Calculations on In on Hf's site in monoclinic HfO2 (P21/c) (net spin 2 μB at charge +1 and 1 μB at charge 0) with DD-r2SCAN (remark: the same atoms are lower as another defect; the host also self-traps holes; from an extrapolated curve; such barriers missed their lab check, and real ones can be far lower) yield a classical barrier for hole capture at charge state 0 (configuration-coordinate diagram) of 0.02 eV and a Marcus barrier for hole capture in charge state 0 of 0.02 eV.